[LAK on r²SCAN geometries] amorphous InGaZnO4 of low density (5.53 g/cm³), In atom (bonded to 6 O at 2.06 to 2.30 Å), defect-free, quenched sample 8 (remark: such values missed their lab check, which had only other elements; a learned potential made the glass): quadrupole coupling constant C_Q of ¹¹⁵In = -204 MHz
[DD-PBE0 on HSE06 geometries] alpha-quartz SiO2 (P3221), Cr on Si's site, charge 0, spin 1, about C2 symmetry, nucleus: Si with 4 O at 1.61 to 1.62 Å, 3.13 Å from the atom with the most spin, mean of 2 alike, the higher in isotropic coupling's size of 2 such: N↑ − N↓ in the atom's Voronoi cell = 0.004 electrons